Calculated properties

Task: estimate the DFT-r2SCAN result for Co2ZnAl3 in P4/mmm.
Answer: formation enthalpy -0.34 eV/atom

Q: What does r2SCAN+U give for rhombohedral CdMn$_2$O$_6$Sn in R3?
A: The formation enthalpy is -1.84 eV/atom.

Q: What does DFT-r2SCAN give for orthorhombic GeLa$_2$Pd$_3$ in Fmmm?
A: The formation enthalpy is -0.87 eV/atom.

Q: What does r2SCAN+U give for Li3FeIn2O6 in C2/m?
A: The formation enthalpy is -1.96 eV/atom.